crystal & system & theory & remark & length of the new I-Al bond in the product [Å] \\
\hline
amorphous AlOF model & ligand transfer F* + HI → I* + HF, which hands I to a top Al atom (originally bonded to 4 F and 2 O), surface area of 1.39 nm² per cell & r²SCAN+rVV10 & one site of one small amorphous model; the starting site has a lower form & 2.98 \\